First-principles data

With HSE06 hybrid DFT, we obtain for orthorhombic Ca₂Al₂O₅ (C2A) [No. 46] a calculated E_gap of 5.30 eV.

With HSE06+D3, we obtain for tetragonal CuGaP₄Si₂ [No. 121] a ΔH_f of -0.30 eV atom⁻¹.

Calculations on a neutral O vacancy in triclinic O₁₀ScSr₂TlV₂ [No. 2] (O-rich) with r2SCAN meta-GGA yield an E_form of 1.93 eV.

With HSE06 hybrid DFT, we obtain for monoclinic ClGeH₂Si₄ [No. 12] a calculated E_gap of 1.88 eV.

Calculations on cubic Ag₂O₇Pd₂ [No. 227] with GGA-PBEsol yield a net spin moment of 0.00 μ_B/atom.

With HSE06 hybrid DFT, we obtain for tetragonal Ba₂FeO₆Ti [No. 139] a calculated E_gap of 1.82 eV.

With r2SCAN meta-GGA, we obtain for Ca15Hf2Ti13Tc2O48 [P1] a shear modulus of 94 GPa and a Young modulus of 238 GPa.

Calculations on a (1 0 2) slab of tetragonal BiCe₂O₆ [No. 139] with r2SCAN+rVV10 yield a surface formation energy of 1.03 J m-2.